Q: What does HSE06 give for a vacancy–Mn defect pair (V$_\text{Ga}$–Mn$_\text{Ga}$) in wurtzite gallium mononitride (N↑ − N↓ equivalent to 3 μB at q = -2 and 4 μB at q = -3) (remark: such values missed their lab check)?
A: The ΔE$_{rel}$ at q = -2, initial geometry q = -3 is 0.61 eV, the S$_{HR}$ in charge state -2, from the geometry of charge state -3 is 12, the effective phonon frequency ħΩ for charge state -2 in the -2/-3 configuration coordinate diagram is 44 meV, the ΔE$_{rel}$ at q = -3, initial geometry q = -2 is 0.71 eV, the S$_{HR}$ in charge state -3, from the geometry of charge state -2 is 15 and the effective phonon frequency ħΩ for charge state -3 in the -2/-3 configuration coordinate diagram is 43 meV.